Calculated properties

Ba3Ga5 (P63/mmc), Y substituting for Ba (18-fold site), 1 in 12 / HSE / ΔE$_{sub}$: 1.10 eV
RhLaBa$_2$O$_6$ (110) surface (#225), t$_{film}$ = 9.0 Å / GGA-PBEsol / DOS within ~0.2 eV of E$_F$: 0.341 states/eV per atom / degree of spin polarisation around E$_F$: -71.91 % / largest local magnetic moment (spin contribution): 0.995 Bohr magnetons